VNaN<sub>2</sub> (I-42d, No. 122); DFT-r2SCAN; mean net atomic charge of Na from Bader analysis: 0.86 e; mean net atomic charge of V from Bader analysis: 1.98 e; mean net atomic charge of N from Bader analysis: -1.42 e
C<sub>3</sub>H<sub>10</sub>CaCl<sub>2</sub>N<sub>2</sub>O<sub>4</sub> (P-1, No. 2); r2SCAN+rVV10; modulus of elasticity in shear: 8.3 GPa; Young's modulus: 22.0 GPa; Poisson's ratio ν: 0.32; mass density: 1.73 g/cc; incompressibility K: 18.2 GPa; A^U: 4.4
Mn<sub>3</sub>Cs<sub>2</sub>S<sub>4</sub> (Ibam, No. 72); r2SCAN+rVV10; stiffness matrix element C<sub>11</sub>: 59.2 GPa; stiffness matrix element C<sub>12</sub>: 20.5 GPa; stiffness matrix element C<sub>13</sub>: 18.2 GPa; stiffness matrix element C<sub>22</sub>: 59.0 GPa; stiffness matrix element C<sub>23</sub>: 22.8 GPa; stiffness matrix element C<sub>33</sub>: 50.8 GPa
BiBa<sub>8</sub>Sb<sub>3</sub>Br<sub>4</sub> (R-3m, No. 166), recoil-free γ-ray resonance absorption by antimony-121; r2SCAN+rVV10; Sb isomer shift δ (vs. InSb): 1.16 mm/s; quadrupole coupling eQV_zz at the Sb site: -2.54 mm/s; V<sub>zz</sub>(Sb): 5.78 ×10²¹ V/m²; η of the EFG at Sb: 0.05
AgPdYCa (F-43m, No. 216); DFT-r2SCAN; ΔE<sub>f</sub>: -0.52 eV atom⁻¹
VCdTlF<sub>6</sub> (Imma, No. 74); DFT-HSE06; computed E<sub>g</sub>: 3.65 eV
KPbHF6 (P1); DFT-r2SCAN; V<sub>zz</sub>(K): -1.01 ×10²¹ V/m²; η of the EFG at K: 0.92; size of the K NMR quadrupolar coupling C<sub>Q</sub>: 1.47 MHz; K NQR frequency ν<sub>NQR</sub> (highest line): 0.833 MHz; V<sub>zz</sub>(Pb): -22.0 ×10²¹ V/m²; η of the EFG at Pb: 0.78
GaC<sub>4</sub>N<sub>2</sub>H<sub>4</sub>Cl<sub>3</sub> (C2/c, No. 15); r2SCAN+rVV10; d<sub>NN</sub>(C–H): 1.08 Å; d<sub>NN</sub>(C–N): 1.33 Å; d<sub>NN</sub>(Ga–Cl): 2.19 Å; d<sub>NN</sub>(Ga–N): 2.19 Å